Simulation summary

Compound, Symmetry, Theory, Remark, Incompressibility [GPa]
CrB3, R-3m, PET-OMAD-S (machine-learned potential), -, 260
ZrSi3C4, Amm2, PET-OMAD-S (machine-learned potential), -, 180
GaSnSb, P-3m1, PBEsol, -, 46
CaZn2GaSi, I4mm, r²SCAN, -, 73
KTlSeS, Ima2, PBEsol, -, 23
TaNi2Cu, I-4m2, SevenNet-l3i5 (machine-learned potential), -, 192
Zn3Se2O, Cmc21, PET-MAD-S 1.6+D3(BJ) (machine-learned potential), -, 86
Sr6TiO8, Fm-3m, PET-OMAD-S (machine-learned potential), -, 96
RbClF2, R-3m, SevenNet-l3i5 (machine-learned potential), doubtful: it relaxed to a cell whose proportions differ from the given one's by over 8%, 11
In4Al2NSb3As2, Pm, PET-OMat-S (machine-learned potential), -, 49
Y2VAsO8, I-4m2, LDA, -, 150
MoIn4, Im-3m, PBEsol, -, 79
W2MoSi6, C222, PBEsol, -, 231
NaCuSe, P63/mmc, PBEsol, -, 44
GdY3O4F4, Cm, SevenNet-0 (machine-learned potential), -, 122
TiTa2Mo, F-43m, PBEsol, -, 196